Simulation summary

Li2TaNbO6 in R-3, Hf(Ta) defect, 1 in 4
functional: optB88-vdW
remark: doubtful: it includes the strain energy of another functional's geometry
energy of substitution: 1.10 eV

ε-Cu3Sn in Pmmn, (100) face, 8.5 Å film
functional: DFT-PBEsol
D(E) averaged from about 0.2 eV below to about 0.2 eV above EF: 0.314 states/eV per atom

HfZr3O8 in P-4m2
functional: DFT-PBE
computed largest spacing between adjacent energy levels near the Fermi level: 4.122 eV
computed HOMO-LUMO energy gap ΔEHL: 4.122 eV

ZrHf3O8 in P2/m, N(O) defect (site 3 of 4), 1 in 16
functional: DFT-r2SCAN
a: 4.863 Å
cell parameter along the b axis: 3.235 Å
length of lattice vector c: 9.727 Å
average distance from the dopant site to its 3 nearest neighbors: 2.162 Å
atomic volume change ΔΩ/Ω0: 0.886 %

η-carbide-type Zr4Pd2O
functional: DFT-PBE
remark: doubtful: it includes the strain energy of another functional's geometry
E_form: -1.16 eV/atom

In4TeSe2S in P3m1, P substituting for Se (site 2 of 2), 12.5% P
functional: PBE+D3(BJ)
remark: doubtful: the moment doesn't fit the electron count, so bands are partly filled on this k-mesh
total magnetic moment per cell: 0.555 μB
largest atomic spin magnetic moment: 0.042 μB

SnSi3O8 in Cmmm, neutral Si vacancy (site 1 of 2), 24-atom cell, from the pure elements
functional: DFT-PBEsol
E_f: 13.45 eV

MgIn2Sn in Cmmm
functional: DFT-PBE
remark: doubtful
D(E) averaged from about 0.4 eV below to about 0.4 eV above EF: 0.423 states/eV per atom

SnTi2O6 in C2, H(i)^{×} defect, 36-atom cell, from the pure elements
functional: DFT-PBEsol
E_f: 0.44 eV

RhCo in R-3m, (11-20) surface, 7.8 Å film
functional: DFT-PBE
magnetization M: 1.14 μB/atom

La4HfZr2O12 in R-3
functional: DFT-PBEsol
energy of mixing ΔE_mix (reference states: La4Zr3O12 and La4Hf3O12, both in space group R-3): -1.631 meV atom⁻¹
reciprocal of the direction-averaged inverse hole effective mass: 1.091 m0

PdAuSn8 in C222, (010) face, 17.3 Å film
functional: optB88-vdW
remark: doubtful
D(E) averaged from about 0.2 eV below to about 0.2 eV above EF: 0.457 states/eV per atom

KTiS2 in R-3m
functional: DFT-PBE
a: 3.657 Å
length of lattice vector c: 21.85 Å
ρ_calc: 2.974 g/cm3
average nearest-neighbor distance: 2.664 Å
shortest interatomic distance: 2.520 Å

IrPdSi2 in Pmn21
functional: DFT-PBEsol
D(E) averaged from about 0.4 eV below to about 0.4 eV above EF: 0.191 states/eV per atom
polycrystalline shear modulus in the Voigt-Reuss-Hill approximation: 99.12 GPa
Young's modulus E in the Hill approximation: 256.6 GPa
Poisson's ratio νH in the Hill approximation: 0.294

HgSb4 in P21/c, (001) face, 14.3 Å film
functional: DFT-PBEsol
remark: doubtful: it includes the strain energy of another functional's geometry
surface energy γ: 0.49 J/m^2

Li4SSe in R-3m, (11-20) face, 10.4 Å film
functional: DFT-PBE
surface energy γ: 0.45 J/m^2

Sn2Si3Ge11 in Pm
functional: DFT-HSE06
remark: doubtful: it includes the strain energy of another functional's geometry
energy of mixing ΔE_mix (reference states: Sn5Ge11 and Si5Ge11, both in space group Pm): 30.33 meV atom⁻¹

MnB2 (manganese diboride) in P6/mmm, Mn(B)^{×} defect, 24-atom cell
functional: DFT-PBEsol
D(E) averaged from about 0.4 eV below to about 0.4 eV above EF: 0.485 states/eV per atom
DOS spin polarization near EF: 1.46 %
total magnetic moment per cell: 3.624 μB
largest atomic spin magnetic moment: 1.923 μB

SnPbS2 in P4/mmm, (110) surface, 8.8 Å film
functional: vdW-DF-cx
remark: doubtful: it includes the strain energy of another functional's geometry
surface energy γ: 0.46 J/m^2

In3AlGa2P3As3 in P31m, H(i)^{×} defect, 36-atom cell
functional: DFT-PBE
maximum host-atom displacement: 0.819 Å

gray arsenic, 2D slab, 1 layer
functional: DFT-HSE06
EA: 3.49 eV

BaCdSbF in P4/nmm, (100) face, 4.6 Å film
functional: HSE06@PBE
computed Eg (direct): 1.173 eV

AlIr in R-3m, (11-20) surface, 5.6 Å film
functional: DFT-PBE
remark: doubtful
D(E) averaged from about 0.2 eV below to about 0.2 eV above EF: 0.896 states/eV per atom

zinc-blende cadmium selenide, (110) face, 8.8 Å film
functional: SevenNet-l3i5 (machine-learned potential)
surface energy γ: 0.27 J/m^2